DFT results

When arsenic substituting for nitrogen in Al3YN4 (Cm) (ordered alloy, Wyckoff position 2a, coordinated by 4 Al at an average distance of 2.02 Å) is calculated with DD-RSH-CAM, the r_min(As–N), charge state q = +4 is 2.00 Å, the distance of the As atom from the lattice site, charge +4 is 1.26 Å, the r_min(As–N), charge state q = +3 is 1.81 Å, the distance of the As atom from the lattice site, charge +3 is 0.25 Å, the r_min(As–N), charge state q = +2 is 1.89 Å and the distance of the As atom from the lattice site, charge +2 is 0.17 Å.
We ran DFT (r2SCAN) on an arsenic interstitial defect in Al7InN8 (Cm) (alloy with ordered site occupancies) and found that its r_min(As–N), charge state q = +3 is 1.89 Å, its r_min(As–N), charge state q = +1 is 1.74 Å, its r_min(As–N), charge state q = 0 is 1.80 Å and its r_min(As–N), charge state q = -1 is 1.87 Å.
When an arsenic interstitial defect in aluminum nitride is calculated with DD-RSH-CAM (remark: this charge state isn't settled), the r_min(As–N), charge state q = +3 is 1.84 Å, the r_min(As–N), charge state q = 0 is 1.78 Å and the r_min(As–N), charge state q = -1 is 1.86 Å.
When arsenic substituting for oxygen in disilicon dinitride oxide (Cmc2_1) is calculated with DFT (r2SCAN), the r_min(As–N), charge state q = +3 is 2.14 Å, the distance of the As atom from the lattice site, charge +3 is 2.05 Å, the r_min(As–N), charge state q = +2 is 2.22 Å, the distance of the As atom from the lattice site, charge +2 is 1.33 Å, the r_min(As–Si), charge state q = 0 is 2.25 Å and the distance of the As atom from the lattice site, charge 0 is 1.03 Å.